DFT results

cobalt (Co) [P6$_3$/mmc, no. 194], ledge along [0001] on the (10$\bar{1}$0)-oriented surface, vicinal surface: (2$\bar{1}$$\bar{1}$0), unreconstructed, step height: one layer, terrace width: 3.7 Å, terrace termination: short d$_{12}$, edge termination: 2nd lowest PBEsol energy, min. CN: 5 (Co); RPBE on rescaled PBEsol geometries (remark: such dipoles came out smaller than the few measured ones); electric dipole moment of one repeat length of step (positive for work function change ΔΦ < 0) 0.298 D